Simulation summary

When an O atom (bonded to 2 In and 1 Ga; 2.95 Å from the defect) at interstitial H (charge -1; as a hydroxyl; nearest metals In at 2.3 Å, Zn at 2.4 Å, In at 2.6 Å, In at 2.7 Å and In at 3.4 Å) in amorphous indium gallium zinc oxide with an atomic ratio of In:Ga:Zn = 4:1:1 is calculated with r²SCAN (remark: such values missed their lab check; a learned potential made the glass; it may ionize in a larger cell; metals trap two of the electrons, and in HSE06 such forms are almost never as stable as charge +1; includes a lasting rearrangement of the glass), the ¹⁷O quadrupolar coupling constant C_Q is 3.54 MHz and the asymmetry parameter of the nuclear quadrupole interaction is 0.35. We ran HSE06 on r2SCAN geometries on an O atom (bonded to 1 In and 3 Zn; 3.13 Å from the defect) at an O vacancy holding one H (charge -1; as H on metal; the missing O was bonded to 1 In and 3 Zn; nearest metals Ga at 1.5 Å, In at 1.8 Å, Zn at 2.5 Å, Zn at 2.6 Å and Zn at 3.3 Å) in amorphous In-Ga-Zn oxide (In:Ga:Zn = 1:1:4) (remark: such values missed their lab check; a learned potential made the glass; metals trap two of the electrons, and in HSE06 such forms are almost never as stable as charge +1) and found that its ¹⁷O quadrupolar coupling constant C_Q is 2.79 MHz. We ran r²SCAN on an O atom (bonded to 3 In and 1 Ga at 2.12 to 2.22 Å) in a-In-Ga-O (cation ratio In:Ga = 1:1) (pristine, quenched model 2) (remark: such values missed their lab check; a learned potential made the glass) and found that its ¹⁷O quadrupolar coupling constant C_Q is 3.07 MHz and its asymmetry parameter of the nuclear quadrupole interaction is 0.58. When an O atom (bonded to 2 Ga and 1 Zn; 3.91 Å from the defect) at interstitial H (charge -1; as H on metal; nearest metals Ga at 1.6 Å, In at 2.6 Å, Zn at 2.7 Å, In at 3.4 Å and Ga at 3.6 Å) in amorphous InGaZnO4 with a low mass density of 4.75 g cm⁻³ is calculated with HSE06 on r2SCAN geometries (remark: such values missed their lab check; a learned potential made the glass; usually not the lowest form at this charge), the ¹⁷O quadrupolar coupling constant C_Q is -5.21 MHz. We ran HSE06 on r2SCAN geometries on an O atom (bonded to 3 Ga at 1.89 to 2.03 Å) in amorphous Ga-Zn oxide (Ga:Zn = 1:1) (defect-free, quenched sample 1) (remark: such values missed their lab check; a learned potential made the glass) and found that its ¹⁷O quadrupolar coupling constant C_Q is 6.29 MHz. We ran HSE06 on r2SCAN geometries on an O atom (bonded to 3 Ga; 2.69 Å from the defect) at interstitial H (charge -1; as a hydroxyl; nearest metals Ga at 2.6 Å, Zn at 2.7 Å, Ga at 3.1 Å, Ga at 3.2 Å and Ga at 3.3 Å) in amorphous Ga-Zn oxide (Ga:Zn = 5:1) (remark: such values missed their lab check; a learned potential made the glass; metals trap two of the electrons, and in HSE06 such forms are almost never as stable as charge +1; includes a lasting rearrangement of the glass) and found that its ¹⁷O quadrupolar coupling constant C_Q is 4.80 MHz. When an O atom (bonded to 1 Ga and 2 Zn at 1.84 to 1.95 Å) in amorphous In-Ga-Zn oxide (In:Ga:Zn = 5:1:3) (defect-free, quenched sample 3) is calculated with r2SCAN with semicore states (remark: such values missed their lab check; a learned potential made the glass), the ¹⁷O quadrupolar coupling constant C_Q is 4.30 MHz. When an O atom (bonded to 3 In at 2.11 to 2.15 Å) in amorphous In2O3 (pristine, quenched model 4) is calculated with HSE06 on r2SCAN geometries (remark: such values missed their lab check; a learned potential made the glass), the ¹⁷O quadrupolar coupling constant C_Q is 5.84 MHz. We ran r²SCAN on an O atom (bonded to 3 In and 1 Ga at 2.02 to 2.46 Å) in amorphous indium gallium zinc oxide with an atomic ratio of In:Ga:Zn = 2:2:1 (pristine, quenched model 5) (remark: such values missed their lab check; a learned potential made the glass) and found that its ¹⁷O quadrupolar coupling constant C_Q is 2.94 MHz and its asymmetry parameter of the nuclear quadrupole interaction is 0.80. When an O atom (bonded to 4 In; 3.92 Å from the defect) at an O vacancy holding one H (charge +1; as H on metal; the missing O was bonded to 2 In and 1 Ga; nearest metals In at 2.0 Å, In at 2.1 Å, Ga at 2.8 Å, In at 3.1 Å and Ga at 3.2 Å) in a-In-Ga-O (cation ratio In:Ga = 2:1) is calculated with r²SCAN (remark: such values missed their lab check; a learned potential made the glass; includes a lasting rearrangement of the glass; the sign means little, as η is near 1), the ¹⁷O quadrupolar coupling constant C_Q is -2.87 MHz and the asymmetry parameter of the nuclear quadrupole interaction is 0.97. When an O atom (bonded to 1 In and 2 Ga; 1.43 Å from the defect) at an O vacancy holding two H (charge +2; as one H on metal and a hydroxyl; the missing O was bonded to 1 Ga and 3 Zn; nearest metals Zn at 1.8 Å, Zn at 1.9 Å, Zn at 2.1 Å, Ga at 2.4 Å and In at 3.4 Å) in amorphous In-Ga-Zn oxide (In:Ga:Zn = 1:2:1) is calculated with HSE06 on r2SCAN geometries (remark: such values missed their lab check; a learned potential made the glass), the ¹⁷O quadrupolar coupling constant C_Q is 4.63 MHz. When an O atom (bonded to 1 In and 2 Ga; 2.69 Å from the defect) at an O vacancy holding one H (charge -1; as H on metal; the missing O was bonded to 1 In and 2 Ga; nearest metals Ga at 1.5 Å, In at 1.6 Å, Ga at 2.3 Å, Ga at 3.3 Å and Zn at 3.6 Å) in amorphous indium gallium zinc oxide with an atomic ratio of In:Ga:Zn = 1:4:1 is calculated with HSE06 on r2SCAN geometries (remark: such values missed their lab check; a learned potential made the glass; metals trap two of the electrons, and in HSE06 such forms are almost never as stable as charge +1), the ¹⁷O quadrupolar coupling constant C_Q is 4.65 MHz. When an O atom (bonded to 1 In, 1 Ga and 1 Zn; 3.64 Å from the defect) at interstitial H (charge -1; as H on metal; nearest metals Zn at 1.7 Å, Zn at 1.7 Å, Ga at 2.8 Å, Ga at 3.0 Å and Ga at 3.4 Å) in amorphous indium gallium zinc oxide with an atomic ratio of In:Ga:Zn = 1:3:2 is calculated with LAK on r2SCAN geometries (remark: such values missed their lab check; a learned potential made the glass; usually not the lowest form at this charge), the ¹⁷O quadrupolar coupling constant C_Q is 4.24 MHz. We ran r2SCAN with semicore states on an O atom (bonded to 2 In and 1 Ga at 1.85 to 2.26 Å) in a-In-Ga-O (cation ratio In:Ga = 3:1) (pristine, quenched model 3) (remark: such values missed their lab check; a learned potential made the glass) and found that its ¹⁷O quadrupolar coupling constant C_Q is -3.01 MHz. We ran LAK on r2SCAN geometries on an O atom (bonded to 1 In, 1 Ga and 1 Zn; 3.25 Å from the defect) at interstitial H (charge +1; as a hydroxyl; nearest metals In at 2.6 Å, Zn at 2.7 Å, In at 2.7 Å, In at 2.7 Å and In at 2.8 Å) in amorphous indium gallium zinc oxide with an atomic ratio of In:Ga:Zn = 2:1:2 (remark: such values missed their lab check; a learned potential made the glass) and found that its ¹⁷O quadrupolar coupling constant C_Q is -3.16 MHz. When an O atom (bonded to 4 Zn; 3.38 Å from the defect) at an O vacancy (charge +2; the missing O was bonded to 1 Ga and 3 Zn; nearest metals Zn at 1.9 Å, Zn at 2.4 Å, Ga at 2.8 Å, Zn at 3.0 Å and Zn at 3.1 Å) in amorphous In-Ga-Zn oxide (In:Ga:Zn = 1:3:6) is calculated with HSE06 on r2SCAN geometries (remark: such values missed their lab check; a learned potential made the glass), the ¹⁷O quadrupolar coupling constant C_Q is 1.69 MHz. When an O atom (bonded to 3 In and 1 Zn; 2.64 Å from the defect) at interstitial H (charge -1; as H on metal; nearest metals In at 1.9 Å, Zn at 1.9 Å, Zn at 2.4 Å, In at 2.5 Å and Ga at 3.2 Å) in amorphous In-Ga-Zn oxide (In:Ga:Zn = 5:1:6) is calculated with HSE06 on r2SCAN geometries (remark: such values missed their lab check; a learned potential made the glass; usually not the lowest form at this charge; the sign means little, as η is near 1), the ¹⁷O quadrupolar coupling constant C_Q is -2.59 MHz. We ran r²SCAN on an O atom (bonded to 2 In and 2 Zn at 1.95 to 2.22 Å) in amorphous In-Zn oxide (In:Zn = 1:3) (defect-free, quenched sample 1) (remark: such values missed their lab check; a learned potential made the glass) and found that its ¹⁷O quadrupolar coupling constant C_Q is -1.79 MHz and its asymmetry parameter of the nuclear quadrupole interaction is 0.69. When an O atom (bonded to 3 In and 1 Zn; 2.83 Å from the defect) at an O vacancy (charge +2; the missing O was bonded to 4 In; nearest metals In at 2.1 Å, In at 2.2 Å, In at 2.6 Å, In at 2.9 Å and In at 3.5 Å) in amorphous indium gallium zinc oxide with an atomic ratio of In:Ga:Zn = 2:1:1 is calculated with LAK on r2SCAN geometries (remark: such values missed their lab check; a learned potential made the glass), the ¹⁷O quadrupolar coupling constant C_Q is 2.89 MHz. When an O atom (bonded to 1 In and 3 Zn; 2.43 Å from the defect) at an O vacancy holding one H (charge +1; as H on metal; the missing O was bonded to 3 In; nearest metals In at 2.0 Å, In at 2.5 Å, Zn at 2.8 Å, In at 2.9 Å and In at 3.3 Å) in amorphous In-Ga-Zn oxide (In:Ga:Zn = 4:2:3) is calculated with LAK on r2SCAN geometries (remark: such values missed their lab check; a learned potential made the glass), the ¹⁷O quadrupolar coupling constant C_Q is 3.18 MHz. We ran LAK on r2SCAN geometries on an O atom (bonded to 1 Ga and 2 Zn; 2.92 Å from the defect) at interstitial H (charge -1; as a hydroxyl; nearest metals Zn at 2.4 Å, Ga at 2.6 Å, Ga at 2.7 Å, Zn at 3.0 Å and Ga at 3.0 Å) in amorphous indium gallium zinc oxide with an atomic ratio of In:Ga:Zn = 1:1:2 (remark: such values missed their lab check; a learned potential made the glass; metals trap two of the electrons, and in HSE06 such forms are almost never as stable as charge +1; the sign means little, as η is near 1) and found that its ¹⁷O quadrupolar coupling constant C_Q is 4.09 MHz. We ran LAK on r2SCAN geometries on an O atom (bonded to 4 Zn at 1.94 to 2.02 Å) in a-In-Zn-O (cation ratio In:Zn = 1:2) (pristine, quenched model 2) (remark: such values missed their lab check; a learned potential made the glass) and found that its ¹⁷O quadrupolar coupling constant C_Q is 2.76 MHz. We ran HSE06 on r2SCAN geometries on an O atom (bonded to 4 Zn at 1.91 to 2.34 Å) in a-In-Zn-O (cation ratio In:Zn = 1:5) (pristine, quenched model 2) (remark: such values missed their lab check; a learned potential made the glass) and found that its ¹⁷O quadrupolar coupling constant C_Q is 2.95 MHz.